an N vacancy with added O near the interface of SiO2 on the polar faces of GaN, 1.3 Å into the GaN from interface 1, the Ga face, (0001), of GaN against SiO2 / TASK (remark: one site in one model; shallow levels aren't counted; a charge that is stable in HSE06 wasn't tried in r2SCAN) / stable charge state q at E_F = E_V (GaN) 1 e / q (E_F at GaN CBM) -1 e
gallium dangling bond back-bonded to three nitrogen atoms near the interface of Si₃N₄ on polar GaN faces, 0.6 Å from the Si₃N₄/Ga-face GaN(0001) interface (interface 1), on the GaN side / HISS (remark: one site in one model; shallow levels aren't counted) / stable charge state q at E_F = E_V (GaN) 1 e / q (E_F at GaN CBM) -1 e
near-interface H_i at the GaN(0001)/Al₂O₃ interface, a-Al₂O₃/GaN(0001) (Ga face) interface 1, 3.7 Å into the a-Al₂O₃, 1 O bonded at q = +1, 2 Al bonded at q = -1 / TASK (remark: one site in one model; shallow levels aren't counted; its depth differs with its charge) / stable charge state q at E_F = E_V (GaN) 1 e / q (E_F at GaN CBM) -1 e